Computed values

Task: estimate the r²SCAN+U result for Co1 F11 Sn2 in Ibam, orthorhombic.
Answer: absolute value of the spin moment μS at the Co site (SOC included) 3.11 Bohr magnetons

Task: estimate the DFT-r2SCAN result for Ba2 Ir1 O4 Rb1 in I4/mmm, tetragonal.
Answer: mn* parallel to the (001) plane 4.5 m_0 and electron mass parallel to the c-axis 21 m_0

Q: What does DFT-r2SCAN give for ZrTiCSe in P63mc?
A: The bulk modulus B is 163 GPa.

Task: estimate the DFT-r2SCAN result for Al1 Cs1 K2 O3 in C2/m, monoclinic.
Answer: volume 19 A^3/atom

Task: estimate the DFT-r2SCAN result for La4 Rh7 Sb6 in Im-3m, cubic.
Answer: elastic constant C11 159 GPa, elastic constant C12 89.6 GPa and elastic constant C44 58.6 GPa

Task: estimate the DFT-r2SCAN result for Ge1 Ni1 Ta1 in Pnma, orthorhombic.
Answer: interband part of Im ε(ω) at a photon energy of 0.5 eV 58, interband part of Im ε(ω) at a photon energy of 0.75 eV 41, interband part of Im ε(ω) at a photon energy of 1 eV 22, interband part of Im ε(ω) at a photon energy of 1.25 eV 19, interband part of Im ε(ω) at a photon energy of 1.5 eV 19 and interband part of Im ε(ω) at a photon energy of 2 eV 22

Task: estimate the DFT-r2SCAN result for Pd4 Sc1 Y1 Zn2 in R-3m, rhombohedral.
Answer: spectral extent of optical hyperbolicity 0.00 eV and mean imaginary part of the interband dielectric function from 800 to 2500 nm 19

Q: What does DFT-r2SCAN give for Co2 Pt1 Si2 in P4/mbm, tetragonal?
A: The magnetization M is 0.0 Bohr magnetons per atom.

Task: estimate the DFT-r2SCAN result for Au6ZnGe2 in C2/m.
Answer: total DOS at the Fermi energy calculated with SOC 0.34 per eV per atom

Q: What does DFT-r2SCAN give for Ca1 S3 Y2 in P-3m1, trigonal?
A: The volume-normalised absorption cross-section of a small spherical particle in water over 400–700 nm is 46 μm²/μm³ and the volume-normalised absorption cross-section of a small spherical particle in water over 700–1350 nm is 7.8 μm²/μm³.

Task: estimate the r²SCAN+rVV10 shifted to the HSE06 gap result for Al2 Mg1 Se1 Te3 in P1, triclinic.
Answer: photon energy hν at the 1 per micron onset of direct absorption 3.22 eV, calculated absorption onset relative to the band gap 0.28 eV, photon energy hν at the 10 per micron onset of direct absorption 3.62 eV, α_dir(589 nm) 0.00 per μm and photovoltaic efficiency limit of a 0.5 μm film from direct optical transitions 3.1 %

Task: estimate the DFT-r2SCAN result for N1 Zr3 in R-3c, rhombohedral.
Answer: electronic density of states at the Fermi level N(EF) 0.78 per eV per atom